Computed values

Calculations on tungsten replacing chromium in β-Cr2N (1 out of 18) with optB88-vdW (remark: doubtful: it includes the strain energy of another functional's geometry) yield a substitution energy of 0.57 eV.

Calculations on indium replacing calcium (site 3 of 3) in CaSiO3-walstromite (1 out of 6) with MACE-MPA-0 (machine-learned potential) yield a substitution energy of 4.89 eV.

Calculations on ThCrS3 in #62 with HSE06 hybrid DFT (remark: not the ground state) yield a magnetic moment of 0.80 μB/atom.

Calculations on an atomically thin sheet of WMoO6 in #6 (1L) with HSE06 hybrid DFT yield a calculated band gap of 2.45 eV.

Calculations on a neutral vacancy on the molybdenum sublattice in Y3MoC3 in #63 (28-atom supercell, referenced to the pure elements) with DFT-LDA (remark: doubtful: it includes the strain energy of another functional's geometry) yield a formation energy of 5.61 eV.

With r2SCAN meta-GGA, we obtain for Ag3Cu in R-3m a formation energy of 0.08 eV/atom.

With r2SCAN meta-GGA, we obtain for germanium replacing silicon (next to 5 Si, 4 V and 1 W) in TaV2W2Si10 in #139 (10% Ge doping) a lattice constant a of 3.198 Å, a lattice constant c of 39.51 Å, a mean distance from the doped site to its 10 nearest neighbours of 2.632 Å and a change in volume per atom of 1.306 %.

With r2SCAN+D3(BJ), we obtain for Cs2CaClI3(010) in #71 (film thickness 12.1 Å) a calculated smallest direct gap of 4.545 eV.

With SCAN+rVV10, we obtain for Y2PtAg(110) in #123 (film thickness 9.9 Å) a work function of 3.31 eV.

Calculations on Mn4CuS8 in #216 with PET-OMat-S (machine-learned potential) (remark: not the ground state) yield a volume of 17.4 Å³/atom.

Calculations on YZrSe3(010) in #11 (film thickness 3.8 Å) with PET-MAD-S 1.6 (machine-learned potential) yield a surface energy of 0.45 J/m2.

With rVV10, we obtain for arsenic replacing selenium (site 2 of 2) in W3Se2Te4 in #156 (1 out of 8) (remark: doubtful) a net spin moment of the cell of 0.329 μB and a largest spin moment on one atom of 0.048 μB.

Calculations on TiNi2Cu(100) in #59 (film thickness 8.3 Å) with HSE12s yield a work function of 4.40 eV.

With DFT (PBEsol), we obtain for Al substituting for Mg (next to 2 Ag, 1 Au, 5 La and 4 Mg) in Mg4La2AuAg in Amm2 (1 in 16) a substitution energy of -0.18 eV.

With DFT (PBEsol), we obtain for Mg4SiGeO8 in #26 a volume of 10.6 Å³/atom.

Calculations on Ba2InO3Br(100) in #129 (film thickness 10.6 Å) with DFT (PBEsol) yield an ionization potential of 4.71 eV.